YInC₃N₆ (Cm); DFT-r2SCAN; avg. NN distance at the In site (7 neighbors) 2.391 Å